Computed values

formula  space group  system  functional  E$_{vac}$ − E$_F$ [eV]
Cu$_4$Sc$_3$Si$_4$  #71  (121)-oriented surface  DFT (r2SCAN)  4.32
InBiS$_2$  #11  (20$\bar{1}$)-oriented surface  DFT (r2SCAN)  5.13
Heusler GaTiCo$_2$  -  (210)-oriented surface  DFT (r2SCAN)  4.12
Zr$_5$N$_2$  #15  (100)-oriented surface  DFT-PBEsol  3.09
Hf$_3$Ge  #86  (210)-oriented surface  r2SCAN+rVV10  3.63
Cu$_4$TeSe$_5$  #59  (100)-oriented surface  DFT (r2SCAN)  5.31
Ti3AlN  Cmcm  (011) surface  DFT (LDA)  4.06
VTa$_2$B$_4$  #71  (114)-oriented surface  DFT (r2SCAN)  4.01
La5Ge4  Pnma  (001) surface  DFT (r2SCAN)  2.42
Bi$_4$HgPd$_6$Sr  #2  (001)-oriented surface  DFT (r2SCAN)  4.20
ZrAsSe  P4/nmm  (001) surface  r2SCAN+rVV10  4.55
Ag$_2$C$_3$S$_3$  #2  (110)-oriented surface  DFT (r2SCAN)  5.53
CuGePSe  R3m  (11-20) surface  DFT (r2SCAN)  4.84
W5Si3  I4/mcm  (101) surface  DFT (LDA)  4.91
Pt$_5$Ni  #65  (010)-oriented surface  DFT (r2SCAN)  5.58
Nb2In  I4/mmm  (103) surface  DFT (r2SCAN)  4.35
DyPd7Au4  P-1  (001) surface  RPBE  4.85
CuMnZr$_4$  #97  (332)-oriented surface  DFT (r2SCAN)  3.79
Ga$_2$CoFe$_4$  #166  (11$\bar{2}$0)-oriented surface  DFT (r2SCAN)  4.67
Ti5Sn2N3  R-3m  (10-14) surface  r2SCAN+rVV10  3.68
Rh$_4$C  #166  (0001)-oriented surface  DFT (r2SCAN)  5.70
Sc$_2$Te  #62  (301)-oriented surface  r2SCAN+rVV10  3.66
CsCl-type ZnZr  -  (211)-oriented surface  DFT (r2SCAN)  3.78
Al$_2$PdLi  #225  (110)-oriented surface  DFT-PBEsol  3.80
Ru$_3$W  #221  (111)-oriented surface  DFT (r2SCAN)  4.83
PtB  R-3m  (01-12) surface  DFT-PBEsol  5.33
half-Heusler CoMnSb  #216  (110)-oriented surface  DFT (r2SCAN)  4.31
PdTh$_2$Si$_3$  #69  (111)-oriented surface  r2SCAN+rVV10  3.81
L21 SnTiCo$_2$  -  (111)-oriented surface  DFT (r2SCAN)  3.41
Ag$_6$RbTe$_2$  #123  (001)-oriented surface  r2SCAN+rVV10  2.20
LaMgNi8B2  P6/mmm  (10-11) surface, no spin  DFT (r2SCAN)  4.32
In$_4$HgTe$_3$  #13  (111)-oriented surface  r2SCAN+rVV10  4.30